First-principles data

r2SCAN gives the (F_O–F_i) defect complex in monoclinic ZrO2 (ground-state structure at each charge state q) (remark: the supercell may bias an open shell's anisotropy; not checked against measurements) a dE_f/dε_∥ ((001) biaxial strain, tension positive, charge state -1, EF = E_VBM) of -16 meV/% and a linear coefficient of E_f(ε) for uniaxial stress in the [100] direction, ε > 0 in tension, charge state -1, εF at the VBM of -5 meV/%. optB88-vdW//rev-vdW-DF2 predicts that CH3OH(a) → CH3(a) + OH(a) at the Si-terminated Mo3Si(110) surface (remark: the same calculation in rev-vdW-DF2 missed its lab check) has an Ea from the adsorbed reactant of 1.37 eV and a transition-state energy relative to the gas-phase reactant of 0.60 eV. r2SCAN-D4//ωB97X-D3(BJ) gives the gas-phase dissociation WOCl4(SMe2) → WOCl3(SMe2) + Cl (remark: not checked against measurements) a dissociation energy at 0 K of 2.60 eV. transition-state theory on RPBE//r2SCAN+rVV10 gives the reaction SiHCl2* → SiHCl* + Cl* (decomposition of an adsorbed fragment; the group's Cl moves to a surface Si atom that is three or more bonds from its site, and its Si atom bonds to a surface Si atom that is two bonds from its site) at the two atoms of one dimer (Si-SiHCl2 and Si-H) on otherwise clean Si(001)-2×1 (2.36 nm² cell) (remark: r2SCAN+rVV10 missed its lab check on barriers; a state with two lone dangling bonds may have a lower, spin-polarized form) a log k (base 10, s⁻¹) relative to the beginning of the reaction pathway, T = 400 °C of 6.9, a log k (base 10, s⁻¹) relative to the beginning of the reaction pathway, T = 600 °C of 8.1, a log k (base 10, s⁻¹) relative to the beginning of the reaction pathway, T = 800 °C of 8.9 and a log k (base 10, s⁻¹) relative to the beginning of the reaction pathway, T = 1000 °C of 9.5. LAK on r2SCAN geometries gives an O atom (bonded to 2 In and 2 Zn; 3.29 Å from the defect) at an O vacancy holding one H (charge -1; as H on metal; the missing O was bonded to 1 In and 3 Zn; nearest metals Ga at 1.5 Å, In at 1.8 Å, Zn at 2.5 Å, Zn at 2.6 Å and Zn at 3.3 Å) in amorphous In-Ga-Zn oxide (In:Ga:Zn = 1:1:4) (remark: such values missed their lab check; a learned potential made the glass; metals trap two of the electrons, and in HSE06 such forms are almost never as stable as charge +1) a NQCC C_Q for ¹⁷O of -2.12 MHz. CCSD(T)//PBE0-D3(BJ) gives the gas-phase reaction MoO2Cl2(PMe3) → MoO2Cl2 + PMe3 a ΔH_diss(298 K) of the bond of 101.3 kJ/mol. BEEF-vdW on rev-vdW-DF2 geometries gives an ordered monolayer of the phosphonic acid C4H11O3P (R-PO(OH)2 → RPO3* + H2, R = butyl) on clean copper (100) surface (2-molecule cell, 4.51 molecules/nm²) (remark: this kind of calculation missed its lab check; such changes were mostly too negative) a WF shift vs. uncoated substrate of 0.22 eV. RPBE on rescaled r2SCAN geometries gives C_i in cubic Al3Sc [Pm-3m, #221] (most stable position, C coordination: 4 Al + 2 Sc, C precursor: CH4, by-product: H2) (remark: not checked against measurements) a dissolution energy neglecting zero-point vibrations of 2.40 eV and a ZPE-corrected solution energy (ZPE from r2SCAN) of 1.87 eV. r2SCAN ΔSCF on r2SCAN+rVV10 geometries predicts that a surface Hf atom (bonded to 6 O, and to Cl of the adsorbate; 1.7 Å below the adsorbate-free surface's top heavy atom) beside the adsorbed product of the step O-H* + O-HfCl3* → (O)2HfCl2* + HCl (earlier: HfCl4 binds at O-H and loses Cl as HCl) on (-111)-oriented monoclinic HfO2 after surface hydroxylation (2.3 × 10¹⁴ terminal and 2.3 × 10¹⁴ bridging OH groups/cm²) (adsorbate coverage of 0.76 per nm²) (remark: its lab check passed, but had no case like this; its calibration, in a metal, may not carry over; the product may have lower forms; less sure for a transition metal in a compound) has a Hf 4f7/2 binding energy (referenced to the vacuum level of the adsorbate-free surface, calibrated to one measured line) of 21.68 eV. r2SCAN-D4//ωB97X-D3(BJ) gives Cl⁻ formation from gaseous GeCl3(OSiH3) by electron-induced ion-pair dissociation, leaving GeCl2(OSiH3)⁺ (remark: not checked against measurements) a thermodynamic threshold (T = 0 K) of 8.43 eV. r2SCAN + T-matrix and Boltzmann transport predicts that O_As in cubic GaAs (charge state +1, free-carrier scattering neglected, defect concentration 1 × 10²⁰ cm⁻³) (remark: this method missed its lab check on dopants that give free carriers; the defect's scattering is probably a little low) has a lattice thermal conductivity κL at 200 K of 28.7 W/mK, a lattice thermal conductivity κL at 400 K of 17.2 W/mK and a lattice thermal conductivity κL at 600 K of 12.4 W/mK. r2SCAN on r2SCAN+rVV10 geometries predicts that Sr in place of Zr at the 180° domain wall on (010) in polar orthorhombic (Pca21) ZrO2 (with the tetragonal pattern reversed and the polar layers in register, which is locally Pbca, charge -2, defect at (0, 0, 0) of the non-polar parent's cell, one defect per 54 Å² of wall) (remark: not checked against measurements; uncorrected for its images' field, which can attract the wall) has a domain-wall binding energy of the defect (positive = bound) of 0.112 eV and an absolute domain-to-domain energy difference of the defect of 0.000 eV. HSE06 gives a Si dangling bond (backed by three O) with added F near the interface of SiO2 on Si(110) (4.3 Å from interface 2 on the amorphous SiO2 side) (remark: one site in one model; shallow levels aren't counted; a lower structure may be missing) a q for all EF within the Si band gap of 0.00 e. RPBE gives an O vacancy near the interface of monoclinic HfO2(001) on amorphous SiO2 (2.2 Å into the amorphous SiO2 from interface 1, total charge 0, reaction: among the atoms of Si-Si + HF, a step that breaks Hf-F, O-Si, Si-F, Si-O and Si-H and forms Si-H and Si-F) (remark: one path at one site in one model; a more direct path may be much lower; not checked against measurements) a transition-state energy, ETS, with the bare neutral site and HF in the gas phase as the energy zero of -0.63 eV. LDA gives perovskite BaTiO3 with 7 Sn for Ti in 8 formula units (one quasi-random cell, stress-free, space group Pm-3m, pseudocubic axes a ≤ b ≤ c) (remark: the same calculation in PBEsol on the r2SCAN+rVV10 structure missed its lab check) an optical dielectric constant along the a axis of 4.85, a b-axis optical permittivity of 4.85 and a high-frequency relative permittivity parallel to the c axis of 4.85. r2SCAN on r2SCAN+rVV10 geometries gives a surface F atom (bonded to H and Al; donating an H bond to Cl; level with the adsorbate-free surface's top heavy atom) beside reacted HCl (split into Cl (on Al) and H (on F)) on AlN(0001), with three F for every four top Al atoms (coverage 1.00 per nm²) (remark: the slab has an unscreened polarization field; other products may be lower) a Bader charge on F in the ground state of -0.81 e and a Bader atomic charge q(F) in the core-hole final state, hole charge counted of -0.03 e.